First-principles data

β-Si3N4(0001) with 6.0 NH2/nm² and 6.0 NH/nm², band of the bend of NH bonded to two Si (mixed with the rock of NH2 bonded to Si; the lower in wavenumber of 2 such; one mode per cell) at the reacting site before the step N-MoF5* + N2H4 → N-MoF4(NHNH2)* + HF (earlier: MoF6 binds at N-H and loses F as HF; one surface proton had also moved), A_cell = 1.5 nm² | rev-vdW-DF2 (remark: not checked against measurements) | infrared intensity (per cell, field normal to the surface): 0.1 km/mol
α-cristobalite SiO2(101) with 4.9 single silanols per nm², band of the antisymmetric C-H stretch of CH2 bonded to C and O (3 modes per cell) at the reacting site after the step O-H* + Hf(OEt)4 → O-Hf(OEt)3* + EtOH, 1.6 nm² cell | DFT-PBEsol (remark: not checked against measurements; the product may have lower forms; rough, from few k-points) | infrared intensity (per cell, summed over both in-plane directions): 72 km/mol